First-principles data

formula  symmetry  system  theory  result
Ga2AuBa  -  thin (11-20)-oriented layer, slab thickness of about 9 Å, surface indexed in the ordered cell  r²SCAN  density of states N(E) averaged over approximately EF ± 0.2 eV 0.485 states/eV per atom
ordered Al2Se2.5S0.5  Cm, no. 8  -  r2SCAN+D3(BJ)  mean atomic volume 22.2 Å³/atom
MgLa2VO6  R-3  (11-20) surface, 5.5 Å film  PBEsol  CBM depth below vacuum 2.78 eV
AgYCa2Se4  P2/m, no. 10  substitutional As on the Se site (As_Se) (next to 2 Ag, 3 Ca and 1 Y), substitution level 1/16  SOGGA11  calculated widest band gap in the vicinity of the Fermi level 0.327 eV; calculated E_LUMO − E_HOMO 0.000 eV